According to r²SCAN+rVV10//rev-vdW-DF2, N2(a) → 2 N(a) over Mo(110) predosed with Si to 16.9 atoms/nm² (1.12 nm² surface supercell) (remark: the same calculation in rev-vdW-DF2 missed its lab check on clean surfaces' barriers; the barrier may be too high, as the path starts above the reactants' lowest state; a lower path, on which other bonds change too, may exist; it binds differently on the clean surface) has a ΔEa,app (covered − clean), with gas-phase reference states of 2.41 eV.

According to r²SCAN+rVV10//rev-vdW-DF2, the reaction N2H4* → 2 NH2* on Ru(0001) precovered with 9.8 NH per nm² (1.02 nm² cell) (remark: the same calculation in rev-vdW-DF2 missed its lab check on clean surfaces' barriers; the barrier may be too high, as the path starts above the reactants' lowest state; the layer rearranges into a higher form than its reference, and a lower one may exist) has a ΔEa,app (covered − clean), with gas-phase reference states of 1.15 eV.